DFT results

Mo2STe3 [P-6m2, No. 187], P3m1 chemical order, 12% hetero-pairs by hybrid DFT (HSE06) (remark: doubtful: it includes the strain energy of another functional's geometry) => energy relative to the P3m1 order with 22% unlike pairs 11.86 meV/atom